| Compound | System | Functional | Remark | Result |
|---|---|---|---|---|
| CH3C(C)CH2/D0_23-ZrAl3(110) (Al-terminated) | - | RPBE//rev-vdW-DF2 | the same calculation in rev-vdW-DF2 missed its lab check | formation energy relative to CH4(g) and H2(g) 5.06 eV |
| O_i near the a-Al2O3/a-InGaZnO4 interface | 0.5 Å into the amorphous InGaZnO4 from interface 2, bonded to 1 O + 1 Zn at charge +2, bonded to 1 Al + 2 In + 1 Zn at charge -2, Fermi level at the VBM of amorphous InGaZnO4, against O2 molecules | r2SCAN | one site in one model; includes a wider rearrangement of the stack; not converged with the cell's size; its depth differs with its charge; not checked against measurements | formation energy for a defect charge of -2 2.05 eV |